HfAlC2 (P4/mmm) | PET-OMAD-S (machine-learned potential) | GH: 109.4 GPa | Young's modulus (Voigt–Reuss–Hill average): 280.1 GPa | c11: 402.1 GPa | c12: 140.6 GPa | c13: 111.1 GPa | c33: 384.8 GPa
GaAlB3N5 (R3m), at 20 GPa | HSE06 | lowest zone-center optical phonon frequency (negative if imaginary): 119.3 cm⁻¹